## the gas-phase reaction Zn(iPr-fmd)2 → Zn(iPr-fmd) + iPr-fmd, iPr-fmd: N,N'-diisopropylformamidinato
a collision-limit estimate on ωB97M-V//PBE0-D3(BJ) results
remark: not checked against measurements
log10 of an upper bound on the high-pressure rate constant in s⁻¹ at 200 °C: -19.6
log10 of an upper bound on the high-pressure rate constant in s⁻¹ at 300 °C: -12.4
log10 of an upper bound on the high-pressure rate constant in s⁻¹ at 400 °C: -7.4